{"formula": "diamond cubic silicon", "sg": "Fd-3m", "case": "F interstitial, -1 charge state, excluding phonon scattering by free carriers", "xc": "PBEsol (partly with r²SCAN force constants) + T-matrix and Boltzmann transport", "remark": "the same calculation in r2SCAN missed its lab check on dopants that give free carriers", "threshold defect concentration (lowering the lattice thermal conductivity at 300 K by 10%) [cm⁻³]": 1.3e+19, "threshold defect concentration (lowering the lattice thermal conductivity at 300 K by 50%) [cm⁻³]": 3.5e+20}
{"formula": "rutile SnO2", "sg": "P42/mnm", "case": "Mg on Sn's site, charge -2, no free-carrier scattering, averaged over directions", "xc": "r²SCAN + T-matrix and Boltzmann transport", "remark": "this method missed its lab check on dopants that give free carriers; the defect's scattering is probably a little low", "threshold defect concentration (lowering the lattice thermal conductivity at 300 K by 10%) [cm⁻³]": 3.9e+19, "threshold defect concentration (lowering the lattice thermal conductivity at 300 K by 50%) [cm⁻³]": 5.8e+20}
{"formula": "zinc-blende boron phosphide", "sg": "F-43m", "case": "Sb at the P position, uncharged", "xc": "r²SCAN + T-matrix and Boltzmann transport", "remark": "this method missed its lab check", "threshold defect concentration (lowering the lattice thermal conductivity at 300 K by 10%) [cm⁻³]": 1e+18, "threshold defect concentration (lowering the lattice thermal conductivity at 300 K by 50%) [cm⁻³]": 3e+19}
{"formula": "bixbyite indium(III) oxide", "sg": "Ia-3", "case": "Fe interstitial, defect charge +2, spin moment 4 μB, phonon-electron scattering not included", "xc": "r²SCAN + T-matrix and Boltzmann transport", "remark": "this method missed its lab check on dopants that give free carriers; the defect's scattering is probably a little low; leaves out scattering by the defect's spin or reorientation; may not be converged in the phonon mesh; rough, as an atom is too loosely held to be harmonic", "threshold defect concentration (lowering the lattice thermal conductivity at 300 K by 10%) [cm⁻³]": 9.3e+18, "threshold defect concentration (lowering the lattice thermal conductivity at 300 K by 50%) [cm⁻³]": 1.8e+20}